Simulation summary

We ran GGA-PBEsol on a cobalt-on-hafnium substitution in monoclinic hafnium oxide (space group P21/c) (q = -2, 3 unpaired spins) and found that its dNN(Co–O) is 2.04 Å, its bond-stretching force constant k between Co and its nearest O neighbor is 2.3 eV/Å², its interatomic distance r_Co–O (2nd nearest O) is 2.06 Å, its Co–O stretching force constant for the 2nd nearest O atom is 2.4 eV/Å², its 3rd shortest Co–O interatomic distance is 2.12 Å and its spring constant for stretching between cobalt and the 3rd closest oxygen atom is 1.1 eV/Å².